Computed values

Compound, Case, Method, Remark, Result
gas-phase ion-pair formation e⁻ + ZnMe(SH) → Zn(SH)⁻ + CH3⁺ + e⁻, -, B2GP-PLYP-D3(BJ)//ωB97X-D3(BJ), not checked against measurements, reaction threshold energy from thermochemistry at 0 K 11.12 eV
SiClN(CH3)2* → SiN(CH3)2* + Cl* on the Si-terminated tetragonal WSi2(112) surface, -, rev-vdW-DF2, this method missed its lab check, "intrinsic activation energy of the surface step, from the adsorbed reactant 0.41 eV"
BPSG oxide with atomic ratios B/Si = 3/14 and P/Si = 2/14 (simulation cell Si28B6P4O75), "reaction P-O + H2O → P-OH + H-O of one molecule with one P-O bond, at one 1.57 Å bond picked as typical, with the attacked P bonded to 4 O, and the leaving O to 1 P and 1 Si at an angle of 127° to the bond, before the molecule comes", r2SCAN+rVV10, the glass is a bond-switching model, attacked-P Bader charge 3.77 e; AIM charge on the departing oxygen atom -1.60 e
low-density non-crystalline InGaZnO4 (mass density 5.24 g/cm³), nearest metal to an H on metal at an O vacancy holding one H (charge +1), LAK on r2SCAN geometries, such values missed their lab check; a learned potential made the glass; some sites aren't minima in HSE06; some sites include a lasting rearrangement of the glass, upper end of the range of unsigned ⁷¹Ga quadrupole couplings C_Q at 13 such gallium sites 23.3 MHz; 1σ spread in the absolute ⁷¹Ga quadrupole coupling constant C_Q across 13 sites where the atom is Ga 5.1 MHz
SrF2(111) surface, "reaction Sr* + 2 F* + H2(g) → Sr vacancy + SrHF(g) + HF(g) at a top Sr atom (originally bonded to 7 F), surface area of 1.29 nm² per cell", rev-vdW-DF2//r2SCAN+rVV10, r2SCAN+rVV10 missed its lab check on which materials etch, "overall reaction energy, normalized per atom removed 8.43 eV"
clean Mo(110) vs. amorphous Ta2O5 with 4.7 OH/nm², "initial uptake of MoO2Cl2 with no inhibitor, precursor pressure of 10 Pa", transition-state theory on r2SCAN+rVV10 (no better than guessing on published processes), "this method missed its lab check on sticking probabilities; first steps on ideal surfaces, not a film's selectivity; one patch of a glass that a learned potential made; the slab has a lower form; this approach missed its lab check on selectivity; uptake on Mo(110) may be too high; uptake on Ta2O5 may be too high", log10 of the uptake rate ratio of Mo(110) to Ta2O5 at 250 °C 0.0; log10 of the uptake rate ratio of Mo(110) to Ta2O5 at 400 °C 0.0; log10 of the uptake rate ratio of Mo(110) to Ta2O5 at 550 °C 0.0
monoclinic (P21/c) Hf0.5Zr0.5O2 with Ga on 6.25% of the cation sites and compensating vacancies on 1.56% of the O sites, "clamped to the polar phase's (001) plane at +3% biaxial strain, in its own lowest orientation, one quasi-random Hf15Zr15Ga2O63 cell", HSE06 on r2SCAN+rVV10 geometries, not checked against measurements, theoretical energy band gap (counting any defect levels) 5.40 eV
Ru(0001)-(2×2) with 0.25 ML of O in hcp sites, "C atom (in C2H6N; bonded to 3 H and N; C-N 1.47 Å) of the adsorbed product of the step Ti(NMe2)4 → Ti(NMe2)3* + NMe2*, adsorption density 0.99 nm⁻²", RPBE ΔSCF on r2SCAN+rVV10 geometries, not checked against measurements; the product may have lower forms, "XPS chemical shift of C 1s relative to carbon bonded to 3 H and N in gaseous tetrakis(dimethylamido)titanium, corrected by adding the adsorbate-free substrate's work function -0.51 eV"
a-Al2O3 (7.2 OH/nm²), "reaction O-H* + MoOF4 → O-MoOF3* + HF at a full inhibitor layer of (dimethylamino)trimethylsilane (bound by SiMe3(NMe2) + H* → SiC3H9* + C2H7N; 2.7 per nm²), less one molecule per cell,, A = 1.11 nm² per cell", r2SCAN+rVV10, not checked against measurements; one patch of a glass that a learned potential made; the slab has a lower form, "ETS relative to the separated reactants -0.76 eV; activation energy Ea referenced to the adsorbed state 0.73 eV; change in transition-state energy due to the inhibitor (inhibited − uninhibited, most favorable site on each) 0.57 eV; E(adsorbed products) − E(separated reactants) -2.00 eV; net reaction energy with reactants and products at infinite separation -0.91 eV"
"lutetium and tantalum co-doped o-HfO2 (Pbcn), dopant contents 6.25% Lu and 6.25% Ta of cation sites", "no applied stress, one SQS realization with cell contents Hf28Lu2Ta2O64", HSE06 on r2SCAN+rVV10 geometries, not checked against measurements, "offset of the highest occupied level from that of the polar Pca2_1 phase, aligned at the anions -0.36 eV; conduction band minimum relative to that of the polar Pca21 phase (aligned at the anions) 0.16 eV"
the reactant complex of the gas-phase reaction Si(CH3)3(NHSi(CH3)3) + Si(OH)3(Si(OH)3) → Si(CH3)3(Si(OH)3) + Si(CH3)3(NHSi(OH)3), "singlet; second reactant: a molecular model of an oxygen vacancy, which is an Si-Si bond; surface modeled: silica", ωB97M-V//ωB97X-D3(BJ), not checked against measurements, ΔH(298 K) relative to separated reactants -45.1 kJ mol⁻¹
"vacancy-compensated Er-doped Pca2₁ Hf0.5Zr0.5O2, Er on 6.25% of cation sites and vacancies on 1.56% of O sites", "zero stress, one Hf15Zr15Er2O63 SQS supercell, coherent switching path through the t-phase", r2SCAN, not checked against measurements, "switching barrier Eb 47.1 meV per formula unit; end-point energy difference of the switching path (final minus initial) at fixed dopant arrangement 14.5 meV per formula unit; c-axis spontaneous polarization, half the polarization change on switching 47.4 μC/cm²"
amorphous HfO2 with 6.7 OH per nm², "reaction O-[C3H9Si]* + Hf(NMe2)4 → O-Hf(NMe2)3* + [C3H9Si]NMe2 (Hf(NMe2)4 = tetrakis(dimethylamido)hafnium) at a full inhibitor layer of (diethylamino)trimethylsilane (bound by SiMe3(NEt2) + H* → SiC3H9* + C4H11N; 2.5 per nm²), 1.19 nm² cell", optB88-vdW//r2SCAN+rVV10, not checked against measurements; one patch of a glass that a learned potential made; other bonds change too, E(adsorbed products) − E(separated reactants) -0.53 eV; net reaction energy with reactants and products at infinite separation -0.20 eV
surface reaction H2(ads) + F(ads) → HF(ads) + H(ads) on Ir(111) bearing 7.8 preadsorbed F per nm², in-plane cell area 1.03 nm², harmonic transition-state theory on rev-vdW-DF2, "this method missed its lab check on clean surfaces' barriers; an adsorbed state may be short-lived; may be too fast, as any rise to the separated fragments isn't counted", "log₁₀(k1/s⁻¹), forward step, per site with θ = 1 for each adsorbed reactant, T = 200 °C 11.7; log₁₀(k1/s⁻¹), forward step, per site with θ = 1 for each adsorbed reactant, T = 300 °C 11.8; log₁₀(k1/s⁻¹), forward step, per site with θ = 1 for each adsorbed reactant, T = 400 °C 11.9"
reactant complex (RC) for the ligand-exchange reaction ScBr3 + Al(CH3)2Cl → ScBr2Cl + Al(CH3)2Br in the gas phase, multiplicity: singlet, ωB97M-V//ωB97X-D3(BJ), not checked against measurements, ΔH(298 K) relative to separated reactants -125.2 kJ mol⁻¹
Cd-substituted wurtzite ZnO (25% cation-site substitution), "(0001) film, biaxial strain ε = +3%, one Zn36Cd12O48 quasirandom cell, no domain walls", LDA, "the same calculation in r2SCAN+rVV10 missed its lab check; the gap is narrow, which makes responses unsure", "d33,eff of a clamped film along the film normal 13.83 pm/V"